Computed values

At the vdW-DF2 level, H$_6$MoNi (R$\bar{3}$m) shows a cell volume per atom of 6.4 Å³ per atom. At the r2SCAN level, Al$_3$Mn$_2$Pd (P4/mmm) ((100)-layered antiferromagnetic order) (remark: doubtful: it includes the strain energy of another functional's geometry) shows an E − E$_{FM}$ (FM-initialized reference) of 80.46 meV per Mn atom. At the PBEsol level, ordered Ba$_{0.25}$Sr$_{0.75}$S (P4/mmm) (remark: doubtful) shows an effective mass of electrons of 0.42 m0. At the r2SCAN level, Co$_3$Si (Pm$\bar{3}$m) shows a cell volume per atom of 10.9 Å³ per atom. According to PBEsol, Cs$_2$F$_5$Rh (P4/mmm) has a maximum site-projected spin moment of 0.120 μB. According to TASK, NiO$_3$Zn$_2$ (P$\bar{3}$m1) has a net magnetization of 0.33 μ_B/atom. At the HSE06 level, Au$_5$Mo (Cmmm) (at the lattice parameters of MoRh$_5$) shows a net magnetization of 0.49 μ_B/atom. At the r2SCAN level, ordered Ta$_{0.375}$Nb$_{0.625}$N (P$\bar{6}$m2) (P$\bar{6}$m2 site ordering, fraction of unlike pairs = 19%) shows a calculated energy band gap of 0.00 eV. According to HSE06, BaZn2Si2O7 (Cmcm) has a calculated direct band gap of 5.415 eV and a median photon energy of the optical transitions of 13.42 eV. At the r2SCAN level, CoIn$_6$Mn$_5$ (Immm) shows a density of states within about 0.4 eV of the Fermi energy of 0.601 states/eV per atom, a spin polarization P close to the Fermi level of -37.62 % and a maximum site-projected spin moment of 3.504 μB. At the LDA level, GaBP2 (P3m1) (-1.6% biaxial strain in the (11-20) plane) shows a cell volume per atom of 15.2 Å³ per atom. At the PBEsol level, Cd$_3$CeLaPb$_3$ (P$\bar{4}$m2) shows a calculated energy band gap of 0.00 eV. According to PBEsol, TiCu2Al5 (I4/mmm) has a cell volume per atom of 14.2 Å³ per atom. At the HSE06 level, Sr2MnZnO2SeS (P3m1) shows a calculated energy band gap of 2.11 eV. At the HSE06 level, BeP2 (P21/c) (+1% biaxial strain in the (010) plane, other dimensions held) shows a calculated energy band gap of 1.81 eV. According to PBEsol0, MnO$_6$Sr$_2$W (P2$_1$/c) (remark: not the ground state) has a calculated energy band gap of 3.20 eV.